Computed values

Within rev-vdW-DF2, the (0 0 1) δ′-NTi₂ surface (8.8 Å thin film) (remark: doubtful: it includes the strain energy of another functional's geometry) is found to have a surface formation energy of 2.15 J/m2.
Within GGA-PBEsol, the (100) surface of TaNbN2 (Imm2) (10.1 Å film) is found to have a surface formation energy of 3.61 J/m2.
Within MACE-MPA-0 (machine-learned potential), the (112̄0) N₂SiZn surface (R3m) (9.3 Å thin film) is found to have a surface formation energy of 0.94 J/m2.
Within SevenNet-l3i5 (machine-learned potential), the (0 1 0) Co₅NiRu surface (Cm) (5.1 Å thin film) is found to have a surface formation energy of 2.76 J/m2.